NaAgIn5 in P4/mmm by PBEsol -> V/N 24.2 Å³/atom
Cl4IZr in #5 by optB86b-vdW -> V/N 32.7 Å³/atom
NiPdH2 in Fdd2 by r2SCAN -> V/N 7.6 Å³/atom
GeSn2Sr3Te6 in #6 by r2SCAN+rVV10 -> V/N 35.0 Å³/atom
Fe2LiSi in #59 by r2SCAN -> V/N 11.7 Å³/atom
BaH6IrLi in #216 by r2SCAN -> V/N 12.6 Å³/atom
Rb2CaSnF6 in R-3 by r2SCAN -> V/N 18.8 Å³/atom
B2H2O9P2 in #5 by r2SCAN -> V/N 10.1 Å³/atom
MgSiZn in #129 by r2SCAN -> V/N 17.3 Å³/atom
KInF4 (potassium tetrafluoroindate) in #36 by r2SCAN -> V/N 17.3 Å³/atom
ordered K2Se0.5S0.5 in #166 by r2SCAN -> V/N 35.8 Å³/atom
Ba2BiI in R-3m by r2SCAN+rVV10 -> V/N 46.1 Å³/atom